First-principles data

1. ZnGa4P4S (R3m), +1% biaxial strain in the (11-20) plane: vdW-DF2 ΔE vs. the undeformed cell 1.742 meV atom⁻¹, average in-plane normal stress (+ tensile, − compressive) 1.346 GPa
2. Ba4SrAu2S7O (Cm, monoclinic), +3% biaxial strain in the (100) plane: DFT-PBEsol ΔE vs. the undeformed cell 6.498 meV atom⁻¹, average in-plane normal stress (+ tensile, − compressive) 1.251 GPa
3. KGaSnS4 (I-4, tetragonal), +1.5% biaxial strain in the (001) plane: DFT-r2SCAN ΔE vs. the undeformed cell 1.722 meV atom⁻¹, average in-plane normal stress (+ tensile, − compressive) 0.643 GPa
4. hexagonal-diamond Ge (P63/mmc), +4.5% shear strain between [0001] and [11-20]: DFT-r2SCAN ΔE vs. the undeformed cell 6.421 meV atom⁻¹, τ_shear 1.985 GPa
5. Cs2KZrOH5 (I4mm), -1% uniaxial strain along [100]: MACE-MPA-0 (machine-learned potential) ΔE vs. the undeformed cell 0.190 meV atom⁻¹, uniaxial stress (+ tensile, − compressive) -0.288 GPa
6. beta-hafnium molybdate, +2% biaxial strain in the (001) plane, other dimensions held: DFT-r2SCAN ΔE vs. the undeformed cell 8.220 meV atom⁻¹, average in-plane normal stress (+ tensile, − compressive) 4.864 GPa
7. In2AlP2As (P3m1, trigonal), +1% biaxial strain in the (0001) plane, other dimensions held: DFT-r2SCAN ΔE vs. the undeformed cell 2.583 meV atom⁻¹, average in-plane normal stress (+ tensile, − compressive) 1.667 GPa
8. CdI2-type silicon disulfide, -1% uniaxial strain along [11-20]: PBEsol+D3(BJ) ΔE vs. the undeformed cell 1.162 meV atom⁻¹, uniaxial stress (+ tensile, − compressive) -2.236 GPa
9. rhombohedral lanthanum orthoferrite (R-3c, rhombohedral), -1.2% biaxial strain in the (0001) plane: BEEF-vdW (remark: doubtful) ΔE vs. the undeformed cell 2.473 meV atom⁻¹, average in-plane normal stress (+ tensile, − compressive) -2.943 GPa
10. BaLuO6I (P312, trigonal), +1% biaxial strain in the (0001) plane: PBEsol+D3(BJ) ΔE vs. the undeformed cell 1.953 meV atom⁻¹, average in-plane normal stress (+ tensile, − compressive) 2.025 GPa
11. Cd2Zn3S2Se3 (Imm2, orthorhombic), +1% biaxial strain in the (001) plane: DFT-r2SCAN ΔE vs. the undeformed cell 0.956 meV atom⁻¹, average in-plane normal stress (+ tensile, − compressive) 0.642 GPa
12. cristobalite-type PNO (I212121, orthorhombic), -3% biaxial strain in the (010) plane: PET-MAD-S 1.6 (machine-learned potential) ΔE vs. the undeformed cell 13.60 meV atom⁻¹, average in-plane normal stress (+ tensile, − compressive) -6.212 GPa
13. NiAs-type magnesium telluride, +1.5% shear strain between [1-100] and [11-20]: DFT-r2SCAN ΔE vs. the undeformed cell 0.443 meV atom⁻¹, τ_shear 0.359 GPa
14. Pd2In3 (P-3m1, trigonal), -2.4% biaxial strain in the (0001) plane, other dimensions held: optB86b-vdW (remark: doubtful: the k-mesh, or the interpolation on it, may be too coarse) ΔE vs. the undeformed cell 17.37 meV atom⁻¹, average in-plane normal stress (+ tensile, − compressive) -6.062 GPa
15. In7Sn2 (P-31m, trigonal), +1.6% biaxial strain in the (11-20) plane, other dimensions held: DFT-PBEsol ΔE vs. the undeformed cell 3.988 meV atom⁻¹, average in-plane normal stress (+ tensile, − compressive) 1.559 GPa
16. wurtzite indium(III) phosphide, +1.5% shear strain between [11-20] and [0001]: GFN1-xTB (tight binding) ΔE vs. the undeformed cell 0.380 meV atom⁻¹, τ_shear 0.303 GPa
17. Hf2ZrGa3Al6 (Fmmm), +1.6% biaxial strain in the (001) plane, other dimensions held: PET-MAD-S 1.6 (machine-learned potential) ΔE vs. the undeformed cell 7.762 meV atom⁻¹, average in-plane normal stress (+ tensile, − compressive) 4.352 GPa
18. Cd2Ge2AsP3 (C2, monoclinic), -2% uniaxial strain along [100]: SG4 ΔE vs. the undeformed cell 2.064 meV atom⁻¹, uniaxial stress (+ tensile, − compressive) -1.393 GPa
19. YBS3 (C2/m, monoclinic), +2.25% biaxial strain in the (001) plane, other dimensions held: DFT-r2SCAN ΔE vs. the undeformed cell 10.70 meV atom⁻¹, average in-plane normal stress (+ tensile, − compressive) 3.999 GPa
20. LaCu2BiO2Se2 (P4mm), +1% biaxial strain in the (100) plane: rMS-RPBEl ΔE vs. the undeformed cell 1.205 meV atom⁻¹, average in-plane normal stress (+ tensile, − compressive) 1.435 GPa
21. NbVFe (Imma, orthorhombic), +1.2% biaxial strain in the (010) plane: PET-OMat-S (machine-learned potential) ΔE vs. the undeformed cell 3.087 meV atom⁻¹, average in-plane normal stress (+ tensile, − compressive) 2.832 GPa
22. ordered Sc0.25Al0.75N (P3m1, trigonal), -1% biaxial strain in the (0001) plane: DFT-r2SCAN ΔE vs. the undeformed cell 2.843 meV atom⁻¹, average in-plane normal stress (+ tensile, − compressive) -3.885 GPa
23. PtSe (R3m), +1% biaxial strain in the (0001) plane: PET-OMAD-S (machine-learned potential) ΔE vs. the undeformed cell 1.537 meV atom⁻¹, average in-plane normal stress (+ tensile, − compressive) 1.290 GPa
24. SrO2 (strontium peroxide) (Cmcm, orthorhombic), +0.75% uniaxial strain along [001]: DFT-r2SCAN ΔE vs. the undeformed cell 0.461 meV atom⁻¹, uniaxial stress (+ tensile, − compressive) 1.124 GPa